First-principles data

According to GGA-PBEsol, monoclinic zinc tungstate (at the lattice parameters of MnWO₄) has an average electron effective mass of 1.47 m₀.

At the GGA-PBEsol level, BaAl₂ZrO₆ [P2₁/c] shows an average electron effective mass of 0.48 m₀.

At the mBJ level, Al₅As₃Se₃ [Pmm2] (pressurized to 0.5 GPa) (remark: doubtful) shows an average electron effective mass of 0.38 m₀.

At the HSE06+D3(BJ) level, C₆Al₂Cl₁₀N₂S₄ [P1̄] (remark: doubtful) shows an average electron effective mass of 2.29 m₀.

At the TASK level, Al₂SeSCl₂ [Pm] (uniaxial ε_[010] = +2.4%, ε⊥ = 0) (remark: doubtful) shows an average electron effective mass of 0.46 m₀.

According to GGA-PBEsol, K₂Li₂HfSe₄ [C2/m] (remark: doubtful) has an average electron effective mass of 0.40 m₀.

According to r²SCAN, ilmenite CdSnO3 [R-3] (-2.4% uniaxial strain along [1-100]) has an average electron effective mass of 0.21 m₀.

According to LDA, Mg₆STe₅ [P3m1] has an average electron effective mass of 0.24 m₀.

At the LDA (VWN) level, zinc-blende BeS [F-43m] (-1% biaxial strain in the (001) plane) shows an average electron effective mass of 0.36 m₀.

According to r2SCAN+D3(BJ), In3GaSe3S [Cm] (+2% biaxial strain in the (100) plane, other dimensions held) has an average electron effective mass of 0.13 m₀.

According to rVV10, C₁₈H₄F₄N₄S₄ [P1̄] (pressurized to 3 GPa) has an average electron effective mass of 1.43 m₀.

According to optB88-vdW, AuIF₆ [Fm3̄m] has an average electron effective mass of 0.63 m₀.